First-principles data

HSE06 predicts that the B$_{Mg}$–B$_{Mg}$ pair in MgO (charge -1, spin 1/2, about C2v symmetry, nucleus: O with 5 Mg at 1.91 to 2.06 Å, 2.54 Å from the atom with the most spin, mean of 2 alike) has a principal component of A(¹⁷O) with the smallest absolute value of -90.2 MHz, a principal component of A(¹⁷O) with the second-largest magnitude of -91.3 MHz, a principal component of A(¹⁷O) with the largest absolute value of -127 MHz and an A$_{iso}$^core(¹⁷O) of 8.23 MHz.

HSE06 gives the C$_{O}$–Y$_{Hf}$ pair in monoclinic HfO$_2$ (charge 0, spin 1/2, on the O site with 3 Hf at a mean 2.08 Å, about C1 symmetry, nucleus: O with 1 C at 1.47 Å and 3 Hf at 2.22 Å, 1.47 Å from the atom with the most spin) a principal component of A(¹⁷O) with the smallest absolute value of 0.90 MHz, a principal component of A(¹⁷O) with the second-largest magnitude of 2.74 MHz, a principal component of A(¹⁷O) with the largest absolute value of -31.5 MHz and an A$_{iso}$^core(¹⁷O) of 7.71 MHz.